Simulation summary

Crystal & System & Theory & Remark & Result \\
\hline
hexagonal niobium diboride & r2SCAN structure & PBEsol + Boltzmann transport with a constant mean free path & the same calculation in r2SCAN missed its lab check & 295 K ordinary Hall coeff. (low field, B along a, − for electrons, + for holes) -1.47 ×10⁻¹⁰ m³/C; ordinary Hall coefficient R0 in the low-field limit (T = 295 K, H ∥ c, negative for electrons) -0.709 ×10⁻¹⁰ m³/C; low-field ordinary Hall constant at 295 K, averaged over field directions (positive if hole-like) -1.22 ×10⁻¹⁰ m³/C \\
the gas-phase dissociation Zn(SH)2 → Zn(SH) + SH & - & CCSD(T)//ωB97X-D3(BJ) & not checked against measurements & bond dissociation energy at 0 K 3.65 eV \\